First-principles data

Formula, Case, Theory, Remark, Result
decomposition of surface-bound BHOC(CH3)(CHC(CH3)(O)) to adsorbed acetylacetonate and adsorbed BH on molybdenum (110), acac: acetylacetonate, harmonic transition-state theory on optB88-vdW//rev-vdW-DF2, the same calculation in rev-vdW-DF2 missed its lab check on barriers, "log10 of the forward rate constant in s⁻¹ at 200 °C 3.1; log10 of the forward rate constant in s⁻¹ at 300 °C 4.8; log10 of the forward rate constant in s⁻¹ at 400 °C 6.1; common logarithm of the rate constant of the back reaction in s⁻¹ per site, at 300 °C and unit coverages 2.7"
dissociation of adsorbed CH2 into adsorbed CH and H on Ru(10-11), -, harmonic transition-state theory on r2SCAN+rVV10//rev-vdW-DF2, the same calculation in rev-vdW-DF2 missed its lab check on barriers, "log10 of the forward rate constant in s⁻¹ at 200 °C 12.6; log10 of the forward rate constant in s⁻¹ at 300 °C 12.7; log10 of the forward rate constant in s⁻¹ at 400 °C 12.8; common logarithm of the rate constant of the back reaction in s⁻¹ per site, at 300 °C and unit coverages 3.3"
the reaction CH3C(CH)O* → CH3C(C)O* + H* on Rh(111), -, harmonic transition-state theory on r2SCAN+rVV10//rev-vdW-DF2, the same calculation in rev-vdW-DF2 missed its lab check on barriers; the slab's lower magnetic state isn't used, "log10 of the forward rate constant in s⁻¹ at 200 °C 8.6; log10 of the forward rate constant in s⁻¹ at 300 °C 9.4; log10 of the forward rate constant in s⁻¹ at 400 °C 10.0; common logarithm of the rate constant of the back reaction in s⁻¹ per site, at 300 °C and unit coverages 7.9"
the reaction CCHCH2CCCH2CH2CO* + O* → CCHCHCCCH2CH2CO* + OH* on Ir(211), -, harmonic transition-state theory on r2SCAN+rVV10//rev-vdW-DF2, the same calculation in rev-vdW-DF2 missed its lab check on barriers, "log10 of the forward rate coefficient in s⁻¹ per surface site at 200 °C, for unit coverages of the reactants -0.6; log10 of the forward rate coefficient in s⁻¹ per surface site at 300 °C, for unit coverages of the reactants 1.7; log10 of the forward rate coefficient in s⁻¹ per surface site at 400 °C, for unit coverages of the reactants 3.4; common logarithm of the rate constant of the back reaction in s⁻¹ per site, at 300 °C and unit coverages -1.4"